| Formula | Symmetry | Case | Functional | Remark | Result |
|---|---|---|---|---|---|
| Ti<sub>3</sub>WHfC<sub>5</sub> | R3m | neutral Ti vacancy (site 3 of 3), 40-atom cell | r2SCAN+SOC | - | density of electronic states g(E) within roughly 0.4 eV on either side of the Fermi level 0.302 states/eV per atom |
| ZrS<sub>2</sub>I<sub>2</sub> | - | Br-on-I substitution in a sheet, 1 in 12 | HSE12 | - | ionization potential 6.98 eV |
| L21 AlCo<sub>2</sub>Ti | - | Mo-on-Ti substitution, 1 in 8 | DFT-PBEsol | - | density of electronic states g(E) within roughly 0.4 eV on either side of the Fermi level 0.582 states/eV per atom; spin polarization ratio near the Fermi energy 40.84 %; net μ<sub>spin</sub> per cell 9.927 μB; maximum site-projected spin moment 0.748 μB |
| Y2TiInN | P4/mmm | - | SevenNet-0 (machine-learned potential) | - | formation energy from the elements -0.98 eV atom⁻¹ |
| VNbN<sub>2</sub> | Imm2 | (100) slab, 8.5 Å film | DFT-PBEsol | doubtful | maximum site-projected spin moment 1.101 μB |
| Ga<sub>4</sub>Co<sub>5</sub>Mn | P4/mmm | (110) slab, 6.0 Å film | hybrid DFT (HSE06) | - | magnetization M 1.15 μ_B/atom |
| NiRuW<sub>2</sub> | P4/mmm | - | HSEsol | - | density of electronic states g(E) within roughly 0.4 eV on either side of the Fermi level 0.426 states/eV per atom |
| ordered Ta<sub>0.5</sub>Nb<sub>0.5</sub>FeB | Amm2 | neutral Ta vacancy, 30-atom cell | DFT (r2SCAN) | - | average outward displacement of the defect's nearest neighbors -0.026 Å; largest host-atom relaxation distance 0.088 Å |
| ordered Mg<sub>0.5</sub>Cd<sub>0.5</sub>S | P-4m2 | Zn-on-Mg substitution, 1 in 8 | hybrid DFT (HSE06) | - | theoretical largest E<sub>g</sub> near the Fermi energy 3.062 eV; theoretical electronic gap between occupied and empty levels 3.062 eV |
| GaMnMg<sub>14</sub> | P-6m2 | - | r2SCAN+rVV10 | - | density of electronic states g(E) within roughly 0.4 eV on either side of the Fermi level 0.386 states/eV per atom; spin polarization ratio near the Fermi energy -17.86 %; maximum site-projected spin moment 4.377 μB |
| Ag<sub>2</sub>Cu<sub>3</sub>Rh<sub>4</sub> | Imm2 | - | DFT (r2SCAN) | - | formation energy from the elements 0.18 eV atom⁻¹ |
| CaCu2P2 | P4/nmm | - | DFT-PBEsol | - | volume 15.3 Å^3/atom |
| Mo<sub>3</sub>Hf<sub>2</sub>Si | P6<sub>3</sub>/mmc | Zr-on-Hf substitution, 25% Zr | r2SCAN+D3(BJ) | - | density of electronic states g(E) within roughly 0.4 eV on either side of the Fermi level 0.670 states/eV per atom |
| ordered SrCuSi<sub>0.75</sub>Ge<sub>1.25</sub> | Cm | - | DFT-PBEsol | - | density of electronic states g(E) within roughly 0.4 eV on either side of the Fermi level 0.343 states/eV per atom; ΔH<sub>mix</sub> relative to SrCuSi<sub>2</sub> (Cmcm) and SrCuGe<sub>2</sub> (Cmcm) 4.812 meV atom⁻¹ |
| ScCuGe | P-62m | (10-10) surface, 11.1 Å film | DFT-PBEsol | - | E<sub>vac</sub> − E<sub>F</sub> 3.21 eV |
| MnTeMoO<sub>6</sub> | P2<sub>1</sub>2<sub>1</sub>2 | sheet, 1 layer | rVV10 | not the ground state | ionization potential 6.02 eV |